Calculated properties

## TaPd$_5$Al$_2$ in I4/mmm
DFT (r2SCAN) results
mean Bader basin volume (Ta): 13.5 Å³
mean Bader basin volume (Pd): 18.1 Å³
mean Bader basin volume (Al): 6.7 Å³

## neptunite (KNa$_2$LiFe$_2$Ti$_2$Si$_8$O$_{24}$)
r2SCAN+U shifted to the HSE06 gap results
refractive index at long wavelengths: 1.74
electronic permittivity: 3.01
refractive index at 589 nm: 1.77
birefringence at long wavelengths: 0.057
birefringence at 589 nm: 0.076
onset of direct absorption at 1 per μm: 2.69 eV

## Mg$_2$VCo$_5$B$_2$ in P4/mbm
DFT (r2SCAN) results
magnetisation: 0.011 T
spin polarisation at Fermi level: 7 %

## Mg$_2$NiPd in P4/mmm
DFT (r2SCAN) results
absorption of a small sphere in water (400 to 700 nm): 20 μm²/μm³
absorption of a small sphere in water (700 to 1350 nm): 5.1 μm²/μm³

## Pd5GeP in P4/mmm
DFT (r2SCAN) results
nearest neighbours (Pd–P): 2.41 Å
nearest neighbours (Pd–Ge): 2.76 Å

## K$_2$NbI$_2$Br$_4$ in C2/m
r2SCAN+rVV10 results
hole mass (along b): 9.3 m_e
hole mass (normal to the ab plane): 9.7 m_e

## Cs$_3$SrPu$_2$O$_9$ in Cm
r2SCAN+U results
energy above hull: 75 meV/atom
density: 6.91 g/cm³

## HfRh$_4$Al$_3$ in R$\bar{3}$m
DFT (r2SCAN) results
interband ε2 (3 eV): 11
interband ε2 (5 eV): 9.3